InGaZnO4 (space group R3m) with 4% Ta substitution on the Ga sublattice (4.9×10²⁰ cm⁻³), crystal with Ga and Zn in separate layers, periodic array of neutral dopants, at the undoped r2SCAN lattice, no spin-orbit coupling | TASK on r2SCAN geometries (remark: not checked against measurements) | band centre of the lowest Ta d band within the conduction band, measured from the valence band maximum: 4.12 eV | bottom of the lowest Ta d level in the conduction band, above the valence band edge: 4.09 eV | lowest CB-resonant Ta d band top above the valence-band top: 4.18 eV | filling of the lowest Ta d level in the conduction band: 0.0 % | percentage of the lowest Ta d level in the conduction band residing on Ta: 69 %